formula	system	theory	remark	Co 2p3/2 chemical shift referenced to the substrate's own Co 2p3/2 line [eV]
pristine Co(0001)	surface Co atom (bonded to 9 Co, and to 2 F of the adsorbate; 0.1 Å above the adsorbate-free surface's top heavy atom) beside reacted XeF2 (split into Xe (with no bond to the surface) and 2 × F (on Co)), coverage 1.19 per nm²	RPBE ΔSCF on r²SCAN+rVV10 geometries	its lab check passed, but had no case like this; other products may be lower; about the mean of a spin-split line	-0.20